Computed values

According to hybrid DFT (HSE06), ordered In₀.₅Ga₀.₅S (space group I4/mcm) has a calculated E_g of 0.39 eV.
According to hybrid DFT (HSE06), KGa₂AsSe₂ (space group P-4m2) has a calculated E_g of 1.70 eV.
According to hybrid DFT (HSE06), PbBiHg₂F₇ (space group P1) has a calculated E_g of 4.01 eV.
At the DFT (r2SCAN) level, Tl₂TiF₆ (space group P-3m1) shows a calculated E_g of 4.12 eV.
Experiment gives CuGaTe2 (I-42d) a band gap of 1.24 eV (chalcopyrite). At the DD-r2SCANH with spin-orbit coupling level, chalcopyrite CuGaTe₂ shows a calculated E_g of 0.99 eV.
At the hybrid DFT (HSE06) level, CaPbS₂ (space group I4₁/amd) shows a calculated E_g of 1.96 eV.
According to DFT (r2SCAN), Na₂Sr₂Hg (space group P4/nmm) has a calculated E_g of 0.00 eV.
According to DFT (r2SCAN), LiMgRhAl (space group F-43m) has a calculated E_g of 0.00 eV.
According to DFT (r2SCAN), Ta4NiBe (space group P4/mcc) has a calculated E_g of 0.00 eV.
Measurements on AgFeSe2 (I-42d) find a band gap of 0.23 eV (chalcopyrite). According to hybrid DFT (HSE06), chalcopyrite AgFeSe₂ has a calculated E_g of 1.69 eV.
According to r2SCAN+D4, GaF (space group P4/nmm) has a calculated E_g of 0.00 eV.
At the DFT (r2SCAN) level, AgZnScS₃ (space group R3m) shows a calculated E_g of 1.27 eV.